| compound | system | theory | remark | result |
|---|---|---|---|---|
| surface reaction Mo(CO)6(ads) + O(ads) → Mo(CO)5(ads) + CO2(ads) on Mo(111) | - | harmonic transition-state theory on RPBE//rev-vdW-DF2 | a lower minimum lies just before the saddle | base-10 logarithm of the per-site forward rate constant in s⁻¹ at 200 °C and unit coverages 0.3 |
| Rh(CH2CHCH2)3* dissociation to Rh(CH2CHCH2)2* + CH2CHCH2* on CH2CHCH2-precovered Rh(111) (1.9 CH2CHCH2 nm⁻²) | slab cell with a surface area of 1.57 nm² | harmonic transition-state theory on RPBE//rev-vdW-DF2 | the barrier may be far too high, as the path may not begin at the reactant's lowest pose; DFT didn't follow the whole path; may be too fast, as any rise to the separated fragments isn't counted; the reactant is unbound in this method, so this means little | log10(kf/s⁻¹) at 200 °C 10.4; log10(kf/s⁻¹) at 300 °C 10.9; log10(kf/s⁻¹) at 400 °C 11.2 |
| surface reaction CH2CH(ads) + O(ads) → CH2C(ads) + OH(ads) on Ir(100) | - | harmonic transition-state theory on RPBE//rev-vdW-DF2 | - | base-10 logarithm of the per-site forward rate constant in s⁻¹ at 200 °C and unit coverages 5.4; base-10 logarithm of the per-site forward rate constant in s⁻¹ at 300 °C and unit coverages 6.8; base-10 logarithm of the per-site forward rate constant in s⁻¹ at 400 °C and unit coverages 7.7; log10 kb (s⁻¹ per site, unit coverages) at 300 °C 4.4 |
| reaction N2H4* → 2 NH2* on Ru(0001) precovered with 1.9 (MeCp) per nm² | slab cell with a surface area of 1.59 nm² | harmonic transition-state theory on r2SCAN+rVV10//rev-vdW-DF2 | the same calculation in rev-vdW-DF2 missed its lab check on clean surfaces' barriers | log10(kf/s⁻¹) at 200 °C 8.9; log10(kf/s⁻¹) at 300 °C 9.5; log10(kf/s⁻¹) at 400 °C 9.9; log10 kb (s⁻¹ per site, unit coverages) at 300 °C -8.2 |
| reaction Zr(C2H5)Br3* → ZrBr3* + C2H5* on Al-terminated D0₂₃-ZrAl3(110) | - | harmonic transition-state theory on rev-vdW-DF2 | this method missed its lab check on barriers | log10(kf/s⁻¹) at 200 °C 8.1; log10(kf/s⁻¹) at 300 °C 9.1; log10(kf/s⁻¹) at 400 °C 9.8; log10 kb (s⁻¹ per site, unit coverages) at 300 °C 11.0 |
| reaction Al(CH3CH(CH2)CH3)2(iPr-amd)* → Al(CH3CH(CH2)CH3)2* + iPr-amd* on Al-terminated Ni2Al3(10-11) | iPr-amd: N,N'-diisopropylacetamidinate | harmonic transition-state theory on optB88-vdW//rev-vdW-DF2 | the same calculation in rev-vdW-DF2 missed its lab check on barriers; the barrier may be far too high, as the path may not begin at the reactant's lowest pose | log10(kf/s⁻¹) at 200 °C 6.4; log10(kf/s⁻¹) at 300 °C 7.8; log10(kf/s⁻¹) at 400 °C 8.7; log10 kb (s⁻¹ per site, unit coverages) at 300 °C -0.1; log₁₀ of the surface reaction probability per collision from the gas phase at 300 °C 0.0 |
| the reaction Co(CH2CHCH2)(CO)3* → Co(CH2CHCH2)(CO)2* + CO* on Co/Si-terminated CoSi(100) precovered with 2.6 N(CH3)2 per nm² | 1.56 nm² cell | harmonic transition-state theory on RPBE//rev-vdW-DF2 | an adsorbed state may be short-lived; may be too fast, as any rise to the separated fragments isn't counted; the reactant is unbound in this method, so this means little | log10(kf/s⁻¹) at 200 °C 12.2; log10(kf/s⁻¹) at 300 °C 12.4; log10(kf/s⁻¹) at 400 °C 12.5 |
| elementary step Si2H6* → SiH3SiH2* + H* on CoSi2(111) (Si termination) with acac pre-adsorbed at 3.4 per nm² | 1.49 nm² cell, acac: acetylacetonate | harmonic transition-state theory on rev-vdW-DF2 | this method missed its lab check on clean surfaces' barriers; the layer has a lower arrangement that the search missed; the surface itself rearranges; the layer rearranges into a higher form than its reference, and a lower one may exist | log10(kf/s⁻¹) at 200 °C 0.5; log10(kf/s⁻¹) at 300 °C 2.2; log10(kf/s⁻¹) at 400 °C 3.4; log10(reaction probability per collision from the gas) at 300 °C, site blocking by the layer ignored -10.7 |
| the reaction Si2H6* → 2 SiH3* on Si-terminated tetragonal MoSi2(112) precovered with 19.4 Mo per nm² | 1.24 nm² cell | harmonic transition-state theory on optB88-vdW//rev-vdW-DF2 | the same calculation in rev-vdW-DF2 missed its lab check on clean surfaces' barriers; the surface itself rearranges; the layer rearranges into a lower form than its reference; an adsorbed state may be short-lived; it may split as it lands; the path may rise further; only an estimate, as no saddle converged; further bonds break past the saddle | log10(kf/s⁻¹) at 200 °C 8.6; log10(kf/s⁻¹) at 300 °C 9.0; log10(kf/s⁻¹) at 400 °C 9.3 |
| CHC* → C2* + H* step on the (001) face of Al/Cu-terminated η2-CuAl, indexed with b < c < a | - | harmonic transition-state theory on r2SCAN+rVV10//rev-vdW-DF2 | the same calculation in rev-vdW-DF2 missed its lab check on barriers | log10(kf/s⁻¹) at 200 °C 4.1; log10(kf/s⁻¹) at 300 °C 5.6; log10(kf/s⁻¹) at 400 °C 6.6; log10 kb (s⁻¹ per site, unit coverages) at 300 °C 6.8 |
| the reaction AlCl4* → AlCl3* + Cl* on Al/Cu-terminated θ-CuAl2(101) | - | harmonic transition-state theory on r2SCAN+rVV10//rev-vdW-DF2 | the same calculation in rev-vdW-DF2 missed its lab check on barriers | log10(kf/s⁻¹) at 200 °C 11.4; log10(kf/s⁻¹) at 300 °C 11.6; log10(kf/s⁻¹) at 400 °C 11.7; log10 kb (s⁻¹ per site, unit coverages) at 300 °C 4.6 |
| the reaction Co(tmeda)Cl2* + Si* → Co(tmeda)Cl* + SiCl* on Co(0001) | tmeda: tetramethylethylenediamine | harmonic transition-state theory on rev-vdW-DF2 | this method missed its lab check on barriers; a bond is so stretched that an adsorbate may be little more than its pieces; close to its periodic image, so may depend on the cell's size; only an estimate, as no saddle converged; further bonds break past the saddle | base-10 logarithm of the per-site forward rate constant in s⁻¹ at 200 °C and unit coverages 8.3; base-10 logarithm of the per-site forward rate constant in s⁻¹ at 300 °C and unit coverages 9.2; base-10 logarithm of the per-site forward rate constant in s⁻¹ at 400 °C and unit coverages 9.8 |
| reaction AlH(CH3)2* → AlH(CH3)* + CH3* on Al-terminated RuAl(100) precovered with 2.5 acac per nm² | 1.61 nm² cell, acac: acetylacetonate | harmonic transition-state theory on RPBE//rev-vdW-DF2 | the layer rearranges into a higher form than its reference, and a lower one may exist | log10(kf/s⁻¹) at 200 °C 1.5; log10(kf/s⁻¹) at 300 °C 3.5; log10(kf/s⁻¹) at 400 °C 4.9; log10 kb (s⁻¹ per site, unit coverages) at 300 °C -2.6; log10(reaction probability per collision from the gas) at 300 °C, site blocking by the layer ignored -12.0 |
| reaction MoP* → Mo* + P* on Mo/N-terminated β-Mo2N(001) | - | harmonic transition-state theory on optB88-vdW//rev-vdW-DF2 | the same calculation in rev-vdW-DF2 missed its lab check on barriers | log10(kf/s⁻¹) at 200 °C 7.5; log10(kf/s⁻¹) at 300 °C 8.4; log10(kf/s⁻¹) at 400 °C 9.1; log10 kb (s⁻¹ per site, unit coverages) at 300 °C 8.2 |
| the reaction SiH2Cl2* → SiHCl2* + H* on Ru/Si-terminated CsCl-type RuSi(110) precovered with 3.1 PF3 per nm² | 0.97 nm² cell | harmonic transition-state theory on r2SCAN+rVV10//rev-vdW-DF2 | the same calculation in rev-vdW-DF2 missed its lab check on clean surfaces' barriers; it may split as it lands | log10(kf/s⁻¹) at 200 °C 11.2; log10(kf/s⁻¹) at 300 °C 11.5; log10(kf/s⁻¹) at 400 °C 11.8 |
| reaction SiH3CH3* → SiH2CH3* + H* on Si-terminated PtSi(011) (axes b < a < c) precovered with 3.8 CH2CHCH2 per nm² | slab cell with a surface area of 1.58 nm² | harmonic transition-state theory on RPBE//rev-vdW-DF2 | the reactant is unbound in this method, so this means little | log10(kf/s⁻¹) at 200 °C -3.3; log10(kf/s⁻¹) at 300 °C -0.8; log10(kf/s⁻¹) at 400 °C 1.0 |
| reaction Hf(CH3O)(MeCp)2(CH3)* + H* → Hf(MeCp)2(CH3)* + CH3OH* on Si-terminated HfSi(210) (axes b < c < a) | - | harmonic transition-state theory on RPBE//rev-vdW-DF2 | - | base-10 logarithm of the per-site forward rate constant in s⁻¹ at 200 °C and unit coverages -3.5; base-10 logarithm of the per-site forward rate constant in s⁻¹ at 300 °C and unit coverages -0.5; base-10 logarithm of the per-site forward rate constant in s⁻¹ at 400 °C and unit coverages 1.5; log10 kb (s⁻¹ per site, unit coverages) at 300 °C 3.2 |
| loss of one H atom from adsorbed PH3 to the Cu(111) surface, leaving PH2* and H* | - | harmonic transition-state theory on optB88-vdW//rev-vdW-DF2 | the same calculation in rev-vdW-DF2 missed its lab check on barriers | log10(kf/s⁻¹) at 200 °C 5.8; log10(kf/s⁻¹) at 300 °C 7.0; log10(kf/s⁻¹) at 400 °C 7.8; log10 kb (s⁻¹ per site, unit coverages) at 300 °C 6.9; log₁₀ of the surface reaction probability per collision from the gas phase at 300 °C -1.7 |
| reaction NiCp(NO)* → Ni(Cp)* + NO* on Ni/Si-terminated NiSi(111) precovered with 5.2 Cl per nm² | slab cell with a surface area of 1.16 nm² | harmonic transition-state theory on RPBE//rev-vdW-DF2 | the layer rearranges into a higher form than its reference, and a lower one may exist; the search may have missed a lower arrangement of the layer; may be too fast, as any rise to the separated fragments isn't counted; the reactant is unbound in this method, so this means little | log10(kf/s⁻¹) at 200 °C 6.6; log10(kf/s⁻¹) at 300 °C 7.7; log10(kf/s⁻¹) at 400 °C 8.4 |
| the reaction CH3CHCH2* → CH3CHCH* + H* on Si/Ti-terminated C54-TiSi2(131) (axes a < b < c) | - | harmonic transition-state theory on RPBE//rev-vdW-DF2 | - | log10(kf/s⁻¹) at 200 °C 2.8; log10(kf/s⁻¹) at 300 °C 4.6; log10(kf/s⁻¹) at 400 °C 5.9; log10 kb (s⁻¹ per site, unit coverages) at 300 °C 5.2; log₁₀ of the surface reaction probability per collision from the gas phase at 300 °C -10.1 |
| elementary step MoCl4* + SiH3* → MoCl3* + SiH3Cl* on Si-terminated Mo5Si3(110) | - | harmonic transition-state theory on r2SCAN+rVV10//rev-vdW-DF2 | the same calculation in rev-vdW-DF2 missed its lab check on barriers; a bond is so stretched that an adsorbate may be little more than its pieces; the barrier may be far too high, as the path may not begin at the reactant's lowest pose; the path may not begin at the reactant's pose | base-10 logarithm of the per-site forward rate constant in s⁻¹ at 200 °C and unit coverages -0.9; base-10 logarithm of the per-site forward rate constant in s⁻¹ at 300 °C and unit coverages 1.6; base-10 logarithm of the per-site forward rate constant in s⁻¹ at 400 °C and unit coverages 3.3 |